| compound | case | theory | remark | zinc-67 quadrupolar coupling C_Q [MHz] |
|---|---|---|---|---|
| amorphous Ga-Zn oxide (Ga:Zn = 1:5) | Zn atom (bonded to 4 O; 3.96 Å from the defect) at an O vacancy (charge 0; the missing O was bonded to 1 Ga and 2 Zn; nearest metals Zn at 1.6 Å, Zn at 1.6 Å, Ga at 2.4 Å, Zn at 2.7 Å and Zn at 2.8 Å) | LAK on r2SCAN geometries | such values missed their lab check; a learned potential made the glass | 23.2 |
| amorphous gallium-zinc oxide (1:2 Ga:Zn) | Zn atom (bonded to 5 O at 1.95 to 2.32 Å), undefected host, quenched structure no. 6 | HSE06 on r2SCAN geometries | such values missed their lab check; a learned potential made the glass | -23.2 |